First-principles data

Within r2SCAN, TiAl$_{12}$ (Im-3, No. 204) is found to have an average Bader charge of Ti of 0.81 e and an average Bader charge of Al of -0.07 e.
Pd$_2$VSe$_4$ (C2/m, No. 12) was studied in r2SCAN, where its electron occupation of the 4d subshell per palladium atom equals 8.9, its centre of gravity of the occupied Pd 4d states with respect to the Fermi energy equals -3.47 eV, its electron occupation of the 3d subshell per vanadium atom equals 3.8, its centre of gravity of the occupied V 3d states with respect to the Fermi energy equals -1.97 eV, its electron occupation of the 4p subshell per selenium atom equals 4.4 and its centre of gravity of the occupied Se 4p states with respect to the Fermi energy equals -3.83 eV.
Within r2SCAN, Cs$_2$K$_2$RuO$_4$ (C2/m, No. 12) is found to have an E$_{hull}$ of 7 meV per atom, a cohesive energy of 3.68 eV per atom and a density of 4.36 g/cc.
TiTaMoRu (F-43m) was studied in r2SCAN, where its Drude plasma energy ħΩ_p equals 5.79 eV, its root-mean-square Fermi velocity equals 4.66 ×10⁵ m/s and its electrical resistivity times electron MFP equals 7.80 ×10⁻¹⁶ Ω m².
Ti3Ni2IrGa3 (P-62m) was studied in r2SCAN, where its L* (CIELAB colour) equals 79, its a* coordinate in CIELAB color space equals -1, its b* equals 3 and its CIELAB chroma C* equals 3.
Within r2SCAN, Pd$_2$PtBi (Pmma, No. 51) is found to have an electron occupation of the 4d subshell per palladium atom of 9.4, a centre of gravity of the occupied Pd 4d states with respect to the Fermi energy of -2.56 eV, an electron occupation of the 5d subshell per platinum atom of 9.1, a centre of gravity of the occupied Pt 5d states with respect to the Fermi energy of -2.92 eV, an electron occupation of the 6s subshell per bismuth atom of 1.8 and a centre of gravity of the occupied Bi 6s states with respect to the Fermi energy of -11.00 eV.
Within r2SCAN, Sr$_2$Pd$_2$Au (Immm, No. 71) is found to have a spectral reflectance R(λ) at 450 nm of 41 %, a spectral reflectance R(λ) at 550 nm of 45 %, a spectral reflectance R(λ) at 633 nm of 49 % and a spectral reflectance R(λ) at 650 nm of 49 %.
Within r2SCAN+rVV10, CsAlSi (P4/nmm, No. 129) is found to have an absorptive part of the interband relative permittivity at 3 eV of 18 and an absorptive part of the interband relative permittivity at 5 eV of 6.0.
LaIrAl (Pnma) was studied in r2SCAN, where its DOS at the Fermi level (SOC included) equals 0.61 per eV per atom and its cohesive energy including spin-orbit coupling equals 5.49 eV per atom.
Within r2SCAN, Fe$_2$WAl (P4/mmm, No. 123) is found to have a ⟨μ$_{spin}$(Fe)⟩ including induced moments of 1.75 μ_B.
Within r2SCAN, Ca$_2$MgMoO$_6$ (P2$_1$/c, No. 14) is found to have a conduction-band density-of-states effective mass of 2.1 m0, a N$_C$ (300 K) of 7.4e+19 cm⁻³, an E$_{CB2}$ − E$_{CB1}$ of 0.00 eV, a hole mass of 11 m0, an effective hole mass for density of states calculations of 16 m0 and an effective valence band density of states (300 K) of 1.5e+21 cm⁻³.
Cs$_2$BiInBr$_6$ (P2$_1$/c, No. 14) was studied in r2SCAN+rVV10 shifted to the HSE06 gap, where its calculated absorption onset energy minus bandgap equals 0.08 eV, its threshold energy for direct absorption of 10 per micrometer equals 2.28 eV, its absorption coefficient at 589 nm from direct transitions equals 7.0 per μm and its ideal solar cell efficiency for a 0.5 μm thick absorber with direct absorption only equals 29.3 %.
Within r2SCAN, GeTa(PO4)3 (R3c) is found to have an electron mass m* in the basal (ab) plane of 3.2 m0 and an electron effective mass m$_e$* along the c direction of 3.0 m0.
Within r2SCAN, Nb$_3$Rh$_4$Zn (Pmma, No. 51) is found to have a shortest Nb–Rh distance of 2.68 Å and a shortest Rh–Zn distance of 2.71 Å.
Within r2SCAN, Ca$_2$Ni$_4$GaSi$_3$ (P-4m2, No. 115) is found to have a calculated E$_{gap}$ of 0.00 eV.
Within r2SCAN+U, CaNiPd3O8 (R-3m) is found to have a magnetization M of 0.00 Bohr magnetons per atom.
Tl$_2$NbCl$_6$ (I4/mmm, No. 139) was studied in r2SCAN+rVV10, where its Curie–Weiss temperature equals -29 K.
La$_2$CuFeO$_6$ (R-3, No. 148) was studied in r2SCAN+U shifted to the HSE06 gap, where its refractive index n (λ → ∞) equals 2.83, its high-frequency dielectric constant ε$_∞$ equals 7.99, its refractive index n (λ = 589 nm) equals 4.14, its long-wavelength Δn equals 0.067, its optical birefringence at 589 nm equals 0.664 and its threshold energy for direct absorption of 1 per micrometer equals 1.86 eV.
Within r2SCAN, LaAgAu$_4$Ga$_2$ (R-3m, No. 166) is found to have a free-carrier plasma energy without interband screening of 4.99 eV, a smallest eigenvalue of the unscreened plasma frequency tensor of 2.75 eV, a lowest volume plasmon energy E$_p$ of 11.86 eV, a plasmonic quality factor −ε$_1$/ε$_2$ at 633 nm of 0.62, an α$_s$ (opaque sample) of 32 % and a luminous transmittance T$_{lum}$ for a 10 nm thin film of 28 %.
Na$_3$BS$_3$ (C2/c, No. 15) was studied in r2SCAN, where its elastic stiffness C44 equals 11.8 GPa, its elastic stiffness C55 equals 16.6 GPa, its elastic stiffness C66 equals 17.1 GPa, its elastic stiffness C15 equals 6.4 GPa, its elastic stiffness C25 equals -0.1 GPa and its elastic stiffness C35 equals 2.6 GPa.
KNdPdO$_3$ (C2/m, No. 12) was studied in GW (G₀W₀@r2SCAN) (remark: 4f levels left out), where its calculated direct gap E$_g$^dir equals 2.76 eV, its quasiparticle weight at the valence band maximum equals 0.73 and its QP renormalization factor Z$_{CBM}$ equals 0.75.
Within r2SCAN, LaZnB$_5$O$_{10}$ (P2$_1$/c, No. 14) is found to have a band gap pressure coefficient of 48.9 meV/GPa, a calculated dE_g/d ln V of -7.73 eV and an incompressibility K of 158 GPa.
Zr$_3$Co$_2$ (Immm, No. 71) was studied in r2SCAN, where its first-neighbor distance r(Co–Co) equals 2.43 Å and its shortest Zr–Co distance equals 2.47 Å.
Ti$_3$S (I-4, No. 82) was studied in r2SCAN, where its average Bader charge of Ti equals 0.61 e and its average Bader charge of S equals -1.84 e.